Q: What does r2SCAN+rVV10 with HSE06 band edges give for P63/mmc WSe2(0001) on P21/m ZrS3(001)?
A: The ΔEv (WSe2 relative to ZrS3) is 1.50 eV and the ΔEc (WSe2 relative to ZrS3) is 0.95 eV.

Task: estimate the r2SCAN with HSE06 band edges result for CaPb3 on Si(111) (remark: this method failed its lab check).
Answer: electron injection barrier 0.45 eV and hole injection barrier 0.67 eV

Task: estimate the r2SCAN+rVV10 result for manganese titanate (0001) covered by bismuth(0001) (remark: this method failed a lab check: work of separation).
Answer: ideal work of separation 0.52 J/m²

Task: estimate the r2SCAN+rVV10 result for lutetium niobate (010) covered by rhodium monotelluride (10-11).
Answer: closest atomic contact across the interface 2.14 angstrom and interface dipole potential step ΔV 0.04 eV